Computed values

DFT (r2SCAN) gives Ba<sub>2</sub>Cu<sub>3</sub>In (Fmmm, orthorhombic) a ΔH<sub>f</sub> of -0.08 eV/atom. r2SCAN+U gives Rb3Ag2UCl9 (C2/m, #12) a ΔH<sub>f</sub> of -1.78 eV/atom. DFT (r2SCAN) predicts that barium aluminosilicate (BaAl<sub>2</sub>Si<sub>2</sub>O<sub>8</sub>) (P-3m1, trigonal) has a ΔH<sub>f</sub> of -3.26 eV/atom. When BaAl2Si2O8 (phase not stated) is measured, the formation enthalpy is -4222.1 kJ/mol (298 K). DFT (r2SCAN) gives NaNi<sub>2</sub>S<sub>3</sub> (P-3m1, trigonal) a ΔH<sub>f</sub> of -0.67 eV/atom. DFT (r2SCAN) gives Rh<sub>2</sub>CuGa (Fm-3m, cubic) a ΔH<sub>f</sub> of -0.41 eV/atom. DFT (r2SCAN) predicts that AgAu<sub>8</sub>Ga<sub>2</sub> (C2/m, monoclinic) has a ΔH<sub>f</sub> of -0.07 eV/atom. DFT (r2SCAN) gives RaGeTeO6 (P-6c2) a ΔH<sub>f</sub> of -1.93 eV/atom. DFT (r2SCAN) gives MgMnMo<sub>2</sub>N<sub>4</sub> (P2/c, monoclinic) a ΔH<sub>f</sub> of -0.81 eV/atom.